DFT results

compound, method, remark, result
largely disordered TlW on amorphous ZrO2 with 7 O/nm² between them, r2SCAN with HSE06 band edges, a learned potential made the glass; doubtful, p-SBH 3.665 eV
amorphous Sr0.9Si0.1O1.1 on GaN, r2SCAN with hybrid band edges, a learned potential made the glass, valence band offset ΔEv (positive if lower in Sr₀.₉Si₀.₁O₁.₁) 0.027 eV
Zr3Lu on amorphous Al2O3, r2SCAN with HSE06 band edges, a learned potential made the glass; doubtful, p-SBH 4.662 eV
"crystalline MoTiC₂/a-ZrO₂ stack, with 4.5 interfacial O atoms per nm²", r2SCAN with HSE06 band edges, a learned potential made the glass; doubtful, p-SBH 4.06 eV
"largely disordered HfNi/a-HfO₂ stack, with 2 interfacial O atoms per nm²", r2SCAN with HSE06 band edges, a learned potential made the glass; doubtful, p-SBH 4.323 eV
"largely disordered Be₃Pd/a-HfO₂ stack, with 7 interfacial O atoms per nm²", r2SCAN with HSE06 band edges, a learned potential made the glass; doubtful, p-SBH 4.383 eV
Fe₃W/a-SiO₂ stack, r2SCAN with HSE06 band edges, a learned potential made the glass; doubtful, p-SBH 4.971 eV
AuMn/a-SiO₂ stack, r2SCAN with HSE06 band edges, a learned potential made the glass; doubtful, p-SBH 4.663 eV
crystalline Mo₃Zr/a-ZrO₂ stack, r2SCAN with HSE06 band edges, a learned potential made the glass; doubtful, p-SBH 4.078 eV
largely disordered SrZr on amorphous Al2O3, r2SCAN with HSE06 band edges, a learned potential made the glass; doubtful, p-SBH 5.448 eV
Co3Ta on amorphous SiO2, r2SCAN with HSE06 band edges, a learned potential made the glass; doubtful, p-SBH 5.137 eV
4H-SiC covered by a-Hf₀.₆B₀.₄O₁.₈, r2SCAN with hybrid band edges, a learned potential made the glass, valence band offset ΔEv (positive if lower in Hf₀.₆B₀.₄O₁.₈) 2.541 eV
cubic YPt₃ (100)/orthorhombic PbCl₂ (100) interface, r2SCAN+rVV10 with HSE06 band edges, this method failed a lab check: a barrier's change between two metals on one substrate, p-SBH 3.47 eV
largely disordered BeTa/a-ZrO₂ stack, r2SCAN with HSE06 band edges, a learned potential made the glass; doubtful, p-SBH 4.085 eV
crystalline WAlC2 on amorphous ZrO2 with 4.5 O/nm² between them, r2SCAN with HSE06 band edges, a learned potential made the glass; doubtful, p-SBH 4.115 eV
"largely disordered AlZn/a-Al₂O₃ stack, with 2 interfacial O atoms per nm²", r2SCAN with HSE06 band edges, a learned potential made the glass; doubtful, p-SBH 4.819 eV
4H-SiC covered by a-Zr₀.₉Hf₀.₁O₂, r2SCAN with hybrid band edges, a learned potential made the glass, valence band offset ΔEv (positive if lower in Zr₀.₉Hf₀.₁O₂) 2.033 eV
CoZn/a-HfSiO₄ stack, r2SCAN with HSE06 band edges, a learned potential made the glass; doubtful, p-SBH 4.621 eV
GaN covered by a-Ge₀.₉Sm₀.₁O₁.₉₅, r2SCAN with hybrid band edges, a learned potential made the glass; 4f levels left out, valence band offset ΔEv (positive if lower in Ge₀.₉Sm₀.₁O₁.₉₅) 2.11 eV
4H-SiC covered by a-Si₀.₆Nb₀.₄O₂.₂, r2SCAN with hybrid band edges, a learned potential made the glass, valence band offset ΔEv (positive if lower in Si₀.₆Nb₀.₄O₂.₂) 2.936 eV
largely disordered OsZr/a-ZrO₂ stack, r2SCAN with HSE06 band edges, a learned potential made the glass; doubtful, p-SBH 4.079 eV
crystalline MoVN₂/a-Al₂O₃ stack, r2SCAN with HSE06 band edges, a learned potential made the glass; doubtful, p-SBH 4.559 eV
AuMo/a-SiO₂ stack, r2SCAN with HSE06 band edges, a learned potential made the glass; doubtful, p-SBH 4.98 eV
rock-salt HoAs (100)/β-PbF₂ (110) interface, r2SCAN+rVV10 with HSE06 band edges, this method failed a lab check: a barrier's change between two metals on one substrate; 4f levels left out, p-SBH 4.52 eV